1. Si5As2 (space group Cmcm): r2SCAN volume 22 Å³/atom